Simulation summary

r2SCAN+SOC run on SrYGa in I4/mmm finished: calculated electronic band gap = 0.00 eV
r2SCAN+SOC run on S1 Se3 Sn1 V1 in Cm finished: calculated electronic band gap = 0.00 eV
DFT-HSE06 run on ordered In0.5Ga0.5S in P21/m finished: calculated electronic band gap = 1.53 eV
GW (G₀W₀@r2SCAN) run on Au3 Nb1 Se2 Te2 in Cmm2 finished: calculated electronic band gap = 1.35 eV